Computed values

Task: estimate the transition-state theory on ωB97M-V//r²SCAN+rVV10 with a CCSD(T) cluster correction result for the etch step (*O)3SiF + HF(g) + H2O(g) → (*O)2SiF2 + *OH + H2O(g) (HF breaking the Si-O back bond, with H2O as the proton's relay; biaxially strained by +4%) on α-cristobalite SiO2(101) with a single-silanol density of 4.9 × 10^14 cm⁻² (1.76 nm² slab cell) (remark: r2SCAN+rVV10 missed its lab check on barriers).
Answer: log10 of the rate coefficient in s⁻¹ for crossing the activation barrier from the adsorbed state, 25 °C -7.4, log10 of the rate coefficient in s⁻¹ for crossing the activation barrier from the adsorbed state, 250 °C 0.7 and log10 of the rate coefficient in s⁻¹ for crossing the activation barrier from the adsorbed state, 600 °C 5.0

Task: estimate the r²SCAN+rVV10 result for the reaction N-H* + Sn(iPr)(NMe2)3 → N-Sn(iPr)(NMe2)2* + HNMe2 (first ligand exchange) on β-Si3N4(0001) with respective NH2 and NH surface densities of 6.0 and 6.0 nm⁻² (A_cell = 1.50 nm²).
Answer: ZPE correction to the activation energy relative to the adsorbed state -0.08 eV, ΔE_ZPE of the TS, referenced to infinitely separated reactants -0.06 eV, zero-point correction to the adsorption energy of the unreacted molecule 0.02 eV and change in zero-point energy from isolated reactants to isolated products 0.01 eV